DFT results

crystal & space group & functional & bulk modulus [GPa] \\
\hline
Fe6Co & C2/m & MEAM (force field) & 185 \\
ordered Mg0.5Cd0.5S & No. 122 & MACE-MPA-0 (machine-learned potential) & 53 \\
InAgPt6 & No. 123 & MACE-MPA-0 (machine-learned potential) & 182 \\
Sc2YAlO6 & R3 & MACE-MPA-0 (machine-learned potential) & 169 \\